DFT results

Compound & Symmetry & System & Method & Remark & Result \\
\hline
ordered In₀.₂Ga₀.₄Al₀.₄P & I4̄m2, no. 119 & - & GFN1-xTB (tight binding) & - & elastic constant C44 45.98 GPa; Poisson's ratio (Hill average) 0.286; Vickers hardness (empirical estimate) 5.385 GPa; longitudinal speed of sound in a polycrystal 5.917 km/s; transverse speed of sound in a polycrystal 3.241 km/s; elastic Debye temperature 380.3 K \\
Sc3Cu2Al & P4/mmm & - & LDA & - & density of states within about 0.4 eV of the Fermi level 0.787 states/eV per atom \\
CaMgZn₂In & I4̄m2, no. 119 & at the lattice parameters of CaMgZn₂Al & r2SCAN & - & density of states within about 0.2 eV of the Fermi level 0.436 states/eV per atom \\
In5Sb3Te3 & Pmm2 & - & HSE06 & - & formation energy -0.31 eV per atom \\
ordered Hg₀.₂₅Cd₀.₇₅S₀.₇₅Te₀.₂₅ & R3m, no. 160 & at the lattice parameters of HgZn₃S₃Te & HSE06 & - & theoretical smallest direct gap 0.267 eV \\
WIn₂SbO₈ & Cmmm, no. 65 & - & HSE06 & - & volume 12.3 Å³ per atom \\
ordered K₃AuI₀.₅Br₁.₅ & C2, no. 5 & - & r2SCAN+D4 & - & formation energy -1.42 eV per atom \\
pentacopper silicide & P6̄2m, no. 189 & ε_[112̄0] = -3%, uniaxial & optB88-vdW & - & density of states within about 0.2 eV of the Fermi level 0.294 states/eV per atom; energy relative to the unstrained cell 2.593 meV/atom; uniaxial stress, positive in tension -2.134 GPa \\
Ti₃W₂Ru & P4/mmm, no. 123 & - & SOGGA11 & - & density of states within about 0.2 eV of the Fermi level 1.177 states/eV per atom \\
CaPtBN & P4/nmm, no. 129 & - & HSE06 & doubtful: it includes the strain energy of another functional's geometry & formation energy -1.06 eV per atom \\
BaIr₂Pd & R3m, no. 160 & - & HSE06 & - & volume 23.0 Å³ per atom \\
CsSnH2Br & Cm & - & HSE06 & - & transverse speed of sound in a polycrystal 0.997 km/s; elastic Debye temperature 106.0 K \\
Al4N2PAs & P3m1 & on the lattice of Ga4N2PAs & r2SCAN & - & lowest optical phonon at the zone centre (negative if imaginary) 74.63 cm⁻¹ \\
ZnYPd₂ & P4/mmm, no. 123 & - & r2SCAN+rVV10 & - & volume 17.4 Å³ per atom \\
V3In & Pm-3n & - & PBEsol & doubtful: the cell is unstable against strain in DFT & elastic constant C11 181.6 GPa; elastic constant C12 160.1 GPa; elastic constant C44 -15.27 GPa \\
NiPdIn₄ & P4/mmm, no. 123 & - & PET-OMat-S (machine-learned potential) & - & bulk modulus 73 GPa \\